We ran DFT-r2SCAN on a neutral missing Si atom (v_{Si}) (next to 3 Zn) in lanthanum copper zinc silicide La2CuZnSi2 (P-6m2) (24-atom supercell) and found that its DOS within ~0.4 eV of EF is 0.680 states/eV per atom.

When Y5Sc3C2N2S4 (Cm) is calculated with r2SCAN+D3(BJ), the DOS within ~0.4 eV of EF is 0.239 states/eV per atom and the mixing energy relative to Y4CNS2 and Sc4CNS2 in the P2/m structure is 34.41 meV per atom.

We ran HSE12s on substitutional Au on the Pd site (Au_{Pd}) in Ti-Pd-Ni compound TiPdNi4 (F-43m) (1-in-4 replacement) and found that its DOS within ~0.4 eV of EF is 0.466 states/eV per atom.

When substitutional Ru on the Fe site (Ru_{Fe}) in Nb-Fe-Co compound Nb2Fe3Co (R-3m) (1-in-12 replacement) is calculated with DFT-r2SCAN, the DOS within ~0.4 eV of EF is 0.986 states/eV per atom, the spin polarization P close to the Fermi level is 8.21 %, the total spin moment per cell is 34.02 Bohr magnetons and the max. atomic spin moment ms is 2.653 Bohr magnetons.

We ran DFT-PBEsol on substitutional N on the O site (N_{O}) (site 1 of 4) in hafnium niobium oxide HfNb3O8 (R-3m) (dopant: N, 12.5%) (remark: doubtful: the average over energy may be far from the value at the Fermi level itself, and can even change the other way) and found that its DOS within ~0.4 eV of EF is 0.730 states/eV per atom.

We ran r2SCAN+SOC on substitutional Hg on the Al site (Hg_{Al}) in Mo-Ru-Al compound MoRuAl (I4mm) (1-in-9 replacement) and found that its DOS within ~0.4 eV of EF is 0.520 states/eV per atom.

When the silver germanide Ag8Ge (C2/m) is calculated with DFT-r2SCAN (remark: doubtful), the DOS within ~0.4 eV of EF is 0.248 states/eV per atom.

We ran DFT-r2SCAN on B substituting for C in V4ZnGeC2 (P-6m2) (1 in 8) and found that its DOS within ~0.4 eV of EF is 0.633 states/eV per atom.

We ran DFT-PBEsol on the (100) face of rhodium antimonide Rh2Sb (Pnma) (11.4 Å thin film) and found that its DOS within ~0.4 eV of EF is 0.842 states/eV per atom.

We ran DFT-PBEsol on neutral interstitial Al (Al_{i}) in Sc-Pd-Al compound Sc4Pd2Al (R-3m) (28-atom supercell) and found that its DOS within ~0.4 eV of EF is 0.847 states/eV per atom.

When the Pd-Au-Sn compound PdAuSn (I4mm) is calculated with mBEEF, the DOS within ~0.4 eV of EF is 0.357 states/eV per atom.

We ran DFT-HSE06 on In substituting for Ge (site 2 of 3) in La2PdAu3Ge4 (P-4m2) (1 in 16) and found that its DOS within ~0.4 eV of EF is 0.354 states/eV per atom.

When substitutional Sn on the Al site (Sn_{Al}) in La-Pt-Al compound La2PtAl (R3m) (1-in-8 replacement) is calculated with DFT-r2SCAN, the DOS within ~0.4 eV of EF is 0.704 states/eV per atom.

We ran DFT-r2SCAN on the Cu-In compound Cu3In (P63/mmc) and found that its DOS within ~0.4 eV of EF is 0.296 states/eV per atom.

We ran LAK on the Mg-Nb-Pd compound Mg4NbPd5 (P4/mmm) and found that its DOS within ~0.4 eV of EF is 0.382 states/eV per atom.

When substitutional Pd on the Ag site (Pd_{Ag}) in Sc-Co-Ag compound Sc5Co2Ag (Fmmm) (1-in-4 replacement) is calculated with DFT-HSE06, the DOS within ~0.4 eV of EF is 0.711 states/eV per atom.